DFT results

Crystal & Symmetry & System & Method & Result \\
\hline
Al3CuCo(11-20) surface & P3m1, #156 & thickness t = 6.1 Å & MACE-MPA-0 (machine-learned potential) & surface energy per unit area 1.46 J/m² \\
LuOs2 & P63/mmc & - & WC & DOS near E_F (about ±0.4 eV) 0.910 states/eV per atom \\
GaAlAs2 & P4/mmm, #123 & - & DFT (PBEsol) & DOS near E_F (about ±0.4 eV) 0.442 states/eV per atom \\
Ge5SiC2(11-20) surface & P3m1, #156 & thickness t = 7.2 Å & PET-OMAD-S (machine-learned potential) & surface energy per unit area 0.77 J/m² \\